DFT results

formula; symmetry; method; K_0 [GPa]
Hf4AlN2; Cmcm; r2SCAN; 185
Ag2BaRbTe4; I4mm, tetragonal; r2SCAN; 30